Computed values

Compound  Symmetry  System  Theory  Remark  Result
MoY₆O₁₂  #148  -1.5% axial strain in the [11-20] direction  PET-MAD-S 1.6 (machine-learned potential)  -  E_strained − E_unstrained 1.622 meV per atom; uniaxial stress (+ tensile, − compressive) -2.566 GPa
Ti₂Ge₅C₇  #160  (0001) biaxial strain, ε = -2.4%  DFT-PBEsol  -  E_strained − E_unstrained 19.14 meV per atom; average in-plane stress (tensile positive) -10.89 GPa
TiO2(B)  C2/m  +2.25% shear strain between [001] and [010]  rigid-ion Morse (force field)  doubtful: it relaxed to a cell whose proportions differ from the given one's by over 8%  E_strained − E_unstrained 1.711 meV per atom; σ_shear 1.969 GPa
Bi₄Sr₄Rb₃K  #107  (001) biaxial strain, ε = +3.6%  SevenNet-0+D3(BJ) (machine-learned potential)  doubtful: it relaxed to a cell whose proportions differ from the given one's by over 8%  E_strained − E_unstrained 9.667 meV per atom; average in-plane stress (tensile positive) 0.893 GPa
Zn₃CdSe₄  #160  (11-20) in-plane biaxial strain of +2.4%, no out-of-plane cell relaxation  DFT (r2SCAN)  -  E_strained − E_unstrained 11.86 meV per atom; average in-plane stress (tensile positive) 3.107 GPa
NaCaLaF6  P3  -3% biaxial strain in the (0001) plane, other dimensions held  PET-OMat-S (machine-learned potential)  -  E_strained − E_unstrained 12.91 meV per atom; average in-plane stress (tensile positive) -5.384 GPa
rhombohedral Sb₂Te₃  -  applied [11-20]–[0001] shear of +3.6%  rVV10  -  E_strained − E_unstrained 3.662 meV per atom; σ_shear 0.930 GPa
epsilon-InAu₃  -  -3% axial strain in the [001] direction  hybrid DFT (HSE06)  doubtful  E_strained − E_unstrained 3.754 meV per atom
hexagonal GaN  -  (10-10) biaxial strain, ε = +1%  PET-OMat-S (machine-learned potential)  -  E_strained − E_unstrained 2.763 meV per atom; average in-plane stress (tensile positive) 3.697 GPa
Si₄GeSn₃  #8  -2% axial strain in the [100] direction  DFT (r2SCAN)  -  E_strained − E_unstrained 3.786 meV per atom; uniaxial stress (+ tensile, − compressive) -2.397 GPa
La6Cu3Ni  Amm2  +0.5% uniaxial strain along [010]  HSE12s+SOC  -  E_strained − E_unstrained 0.095 meV per atom; uniaxial stress (+ tensile, − compressive) 0.242 GPa
BN  #216  (110) biaxial strain, ε = +1.6%  PET-MAD-S 1.6 (machine-learned potential)  -  E_strained − E_unstrained 9.069 meV per atom; average in-plane stress (tensile positive) 14.91 GPa